Computed values

Within PBEsol + harmonic transition-state theory on rescaled r2SCAN geometries and vibrations, S migration by the interstitial mechanism in TiAl3 (space group I4/mmm) (in the fastest direction, within the (001) plane) (remark: not checked against measurements; one saddle of the network is mostly a move of host atoms, with an assumed prefactor; most of the impurity would be trapped at vacancies, so a measured diffusivity would be lower) is found to have a log10 of the diffusivity in m²/s (100 °C) of -16.4, a log10 of the diffusivity in m²/s (400 °C) of -12.0, a log10 of the diffusivity in m²/s (800 °C) of -9.9, an activation energy of diffusion (Arrhenius slope at 400 °C) of 0.74 eV and a log10 of the diffusion prefactor D0 in m²/s (400 °C) of -6.5.

Within r2SCAN+rVV10 + harmonic transition-state theory on rescaled r2SCAN geometries and vibrations, interstitial He (He_i) diffusion in TiSi (space group Pnma) (direction of minimum diffusion coefficient: [001]) (remark: not checked against measurements) is found to have a log10 of the diffusivity in m²/s (100 °C) of -20.9, a log10 of the diffusivity in m²/s (400 °C) of -14.5, a log10 of the diffusivity in m²/s (800 °C) of -11.6, an activation energy of diffusion (Arrhenius slope at 400 °C) of 1.06 eV and a log10 of the diffusion prefactor D0 in m²/s (400 °C) of -6.6.

Interstitial Ar (Ar_i) diffusion in Ti2N (space group P4_2/mnm) (∥ [001], fastest axis) was studied in r2SCAN+rVV10 + harmonic transition-state theory on rescaled r2SCAN geometries and vibrations (remark: not checked against measurements; one saddle of the network is mostly a move of host atoms, with an assumed prefactor; in at least one functional the barrier is too small to resolve; rough, as the barrier is comparable to kT), where its log10 of the diffusivity in m²/s (100 °C) equals -7.7, its log10 of the diffusivity in m²/s (400 °C) equals -7.5, its log10 of the diffusivity in m²/s (800 °C) equals -7.5, its activation energy of diffusion (Arrhenius slope at 400 °C) equals 0.02 eV and its log10 of the diffusion prefactor D0 in m²/s (400 °C) equals -7.4.

Within r2SCAN+rVV10 + harmonic transition-state theory on rescaled r2SCAN geometries and vibrations, interstitial O (O_i) diffusion in ZrSi2 (space group Cmcm) (∥ [100], fastest axis) (remark: not checked against measurements; an unconverged hop may be higher; most of the impurity would be trapped at vacancies, so a measured diffusivity would be lower) is found to have a log10 of the diffusivity in m²/s (100 °C) of -16.7, a log10 of the diffusivity in m²/s (400 °C) of -12.1, a log10 of the diffusivity in m²/s (800 °C) of -9.9, an activation energy of diffusion (Arrhenius slope at 400 °C) of 0.77 eV and a log10 of the diffusion prefactor D0 in m²/s (400 °C) of -6.3.

Interstitial C (C_i) diffusion in TaB2 (space group P6/mmm) (direction of minimum diffusion coefficient: [001]) was studied in r2SCAN+rVV10 + harmonic transition-state theory on rescaled r2SCAN geometries and vibrations (remark: not checked against measurements; the real crystal is probably full of vacancies, unlike this ideal one; most of the impurity would be trapped at vacancies, so a measured diffusivity would be lower), where its log10 of the diffusivity in m²/s (100 °C) equals -17.2, its log10 of the diffusivity in m²/s (400 °C) equals -12.2, its log10 of the diffusivity in m²/s (800 °C) equals -10.0, its activation energy of diffusion (Arrhenius slope at 400 °C) equals 0.81 eV and its log10 of the diffusion prefactor D0 in m²/s (400 °C) equals -6.1.

Within r2SCAN + harmonic transition-state theory, interstitial S (S_i) diffusion in MoSi2 (space group I4/mmm) (direction of minimum diffusion coefficient: [001]) (remark: not checked against measurements; most of the impurity would be trapped at vacancies, so a measured diffusivity would be lower) is found to have a log10 of the diffusivity in m²/s (100 °C) of -23.1, a log10 of the diffusivity in m²/s (400 °C) of -15.8, a log10 of the diffusivity in m²/s (800 °C) of -12.4, an activation energy of diffusion (Arrhenius slope at 400 °C) of 1.21 eV and a log10 of the diffusion prefactor D0 in m²/s (400 °C) of -6.7.

Within RPBE + harmonic transition-state theory on rescaled r2SCAN geometries and vibrations, Br migration by the interstitial mechanism in CoSi (space group P213) (on the way Br takes a site of Co and pushes that atom out) (remark: not checked against measurements; the small cell strains the interstitial, raising its energy; the small cell strains the saddle, raising its energy; one saddle of the network is mostly a move of host atoms, with an assumed prefactor; an unconverged hop may be higher; most of the impurity would be trapped at vacancies, so a measured diffusivity would be lower) is found to have a log10 of the diffusivity in m²/s (100 °C) of -20.1, a log10 of the diffusivity in m²/s (400 °C) of -14.4, a log10 of the diffusivity in m²/s (800 °C) of -11.8, an activation energy of diffusion (Arrhenius slope at 400 °C) of 0.94 eV and a log10 of the diffusion prefactor D0 in m²/s (400 °C) of -7.4.

Interstitial S (S_i) diffusion in TaSi2 (space group P6_222) (stable site: S in place of Si, Si pushed out, slowest path inside the (001) plane) was studied in PBEsol + harmonic transition-state theory on rescaled r2SCAN geometries and vibrations (remark: not checked against measurements; one saddle of the network is mostly a move of host atoms, with an assumed prefactor; most of the impurity would be trapped at vacancies, so a measured diffusivity would be lower; reaching this path from the most stable site may cost more), where its log10 of the diffusivity in m²/s (100 °C) equals -16.7, its log10 of the diffusivity in m²/s (400 °C) equals -12.3, its log10 of the diffusivity in m²/s (800 °C) equals -10.4, its activation energy of diffusion (Arrhenius slope at 400 °C) equals 0.70 eV and its log10 of the diffusion prefactor D0 in m²/s (400 °C) equals -7.1.